First-principles data

Task: estimate the MACE-MPA-0 (machine-learned potential) result for the (110) face of LiCl (lithium chloride) in #216 (3.8 Å thin film).
Answer: surface energy σ 0.19 J/m2

Q: What does r²SCAN give for TlAuI₆(100) surface in #12 (14.7 Å thin film)?
A: The surface energy σ is 0.15 J/m2.

Task: estimate the r2SCAN+rVV10 result for NbRu₅Si₄(101) surface in #123 (8.6 Å thin film) (remark: doubtful: it includes the strain energy of another functional's geometry).
Answer: surface energy σ 3.12 J/m2

Q: What does SevenNet-0 (machine-learned potential) give for Ruddlesden-Popper Sr₃Fe₂O₆(101) surface (11.2 Å thin film) (remark: not the ground state)?
A: The surface energy σ is 0.71 J/m2.